{"compound": "gas-phase reaction RuCpEt(CO)2 → RuEt(CO)2 + Cp", "method": "PBE0-D3(BJ)", "r_min(Ru–C), leaving ligand, reactant [Å]": 2.265, "maximum Ru–C bond distance to the dissociating ligand in the undissociated reactant [Å]": 2.274, "overall Wiberg-Mayer bond order between the leaving ligand and the rest of the complex": 1.09, "Bader charge of the leaving ligand in the reactant [e]": -0.22, "electronic dissociation energy to unrelaxed fragments [kJ mol⁻¹]": 498}
{"compound": "dried amorphous SiO2, with strained, exposed Si and 1.4 free OH per nm²", "system": "N atom (bonded to H, C and N) of intact adsorbed 1,2,4-triazole, coverage 0.69 per nm²", "method": "r²SCAN ΔSCF on r²SCAN+rVV10 geometries", "remark": "its lab check passed, but had no case like this; one small patch, and a learned potential made the glass; the surface is metastable, as it has a lower form; less sure, as electrons probably drifted into a level that the hole pulls down", "N 1s XPS peak position on a binding-energy scale zeroed at the adsorbate-free surface's vacuum level and calibrated with one measured line [eV]": 409.13}
{"compound": "dissociation of adsorbed AlHCl into AlCl* and H* on Al-terminated Al3Ti(110)", "method": "harmonic transition-state theory on rev-vdW-DF2", "remark": "this method missed its lab check on barriers", "base-10 logarithm of the forward reaction rate constant in s⁻¹ at 200 °C": 10.0, "base-10 logarithm of the forward reaction rate constant in s⁻¹ at 300 °C": 10.6, "base-10 logarithm of the forward reaction rate constant in s⁻¹ at 400 °C": 11.0, "log10 of the reverse reaction rate per site in s⁻¹ at unit coverages and 300 °C": 10.8}
{"compound": "Ba-substituted perovskite SrTiO3 (1 Ba on Sr sites per 4 formula units)", "system": "pseudomorphic (001) layer, in-plane strain ε_xx = ε_yy = -1%, P4mm, pseudocubic axes b ≥ a, one domain, constant-strain conditions at 0 K", "method": "r²SCAN+rVV10 with PBEsol's Born charges and ε∞", "remark": "this method missed its lab check; for one orientation of the dopants; the cell is polar, so this may be a frozen ferroelectric's response; r2SCAN+rVV10 missed a lab check of how strain shifts anatase's soft mode; omits the quantum motion that keeps real SrTiO3 non-polar", "P_ind normal to the film (E = 1 MV/cm, softer sense) [μC/cm²]": 6.45, "dielectric energy storage density under 1 MV/cm perpendicular to the film for the softer field sign [J/cm³]": 3.57}
{"compound": "wurtzite Al0.75Sc0.25N with Zr on 6.25% of the cation sites and compensating vacancies on 2.08% of the cation sites", "system": "(0001) film at +2% biaxial strain, one quasi-random Al32Sc12Zr3N48 cell", "method": "r2SCAN", "remark": "the same calculation in r2SCAN+rVV10 missed its lab check; functionals disagree widely", "thickness coupling coefficient kt² [%]": 27.3}
{"compound": "gas-phase silylation Mo((CH3)3CN)2(N(CH3)2)2 + Si2H6 → Mo((CH3)3CN)2(N(CH3)2)(SiH3) + SiH3N(CH3)2", "method": "r²SCAN-D4//ωB97X-D3(BJ)", "remark": "not checked against measurements", "activation enthalpy at 298 K relative to the separated reactants on the singlet surface [kJ mol⁻¹]": 67.5}
{"compound": "dissociative attachment process e + SiF3(SH) → F⁻ + SiF2(SH) in the gas phase", "method": "r²SCAN-D4//ωB97X-D3(BJ)", "remark": "not checked against measurements", "thermochemical onset at 0 K [eV]": 3.40}
{"compound": "the gas-phase dissociative electron attachment e⁻ + AlFBr2 → AlBr2⁻ + F", "method": "PBE0-D3(BJ)//ωB97X-D3(BJ)", "remark": "not checked against measurements", "thermochemical onset at 0 K [eV]": 3.87}